Simulation summary

Formula; Symmetry; Case; Theory; Ir Mössbauer shift δ (w.r.t. Ir metal) [mm/s]
Ba₂CoIrGa₆; R3̄m; 193Ir Mössbauer spectrum; DFT-r2SCAN; 0.07
IrPd₂Al₄; Cmmm; 193Ir Mössbauer spectrum; DFT-r2SCAN; 0.03
Ni₁₂IrPt₃; P4/mmm; 193Ir Mössbauer spectrum; DFT-r2SCAN; 0.69
CaRuIrGa₂; P4/nmm; 193Ir Mössbauer spectrum; DFT-r2SCAN; 1.25
Hf4IrPd; P4/mcc; 193Ir Mössbauer spectrum; DFT-r2SCAN; 2.34
BaIrIn6; P4/mmm; 193Ir Mössbauer spectrum; DFT-r2SCAN; -0.48
Ca2IrBiN; P4/mmm; 193Ir Mössbauer spectrum; DFT-r2SCAN; 1.49
SrMgIrO₆; P312; 193Ir Mössbauer spectrum; DFT-r2SCAN; 2.42
Hf₄Ni₃Ir; Pm; 193Ir Mössbauer spectrum; DFT-r2SCAN; 2.62
La₂Ir₃Sn; R3̄m; 193Ir Mössbauer spectrum; DFT-r2SCAN; 0.18
Y₃Ir₂In; P4/mmm; 193Ir Mössbauer spectrum; DFT-r2SCAN; 1.51
NdIrH₆; R3̄m; 193Ir Mössbauer spectrum; DFT-r2SCAN; 0.73
Zr3NiIr2ZnIn2; Amm2; 193Ir Mössbauer spectrum; DFT-r2SCAN; 1.46
AcIrF7; P21; 193Ir Mössbauer spectrum; DFT-r2SCAN; -1.78
V2Rh9Ir; P4/mmm; 193Ir Mössbauer spectrum; DFT-r2SCAN; 0.67
Y₂Ir₂Cu; C2/c; 193Ir Mössbauer spectrum; DFT-r2SCAN; 1.74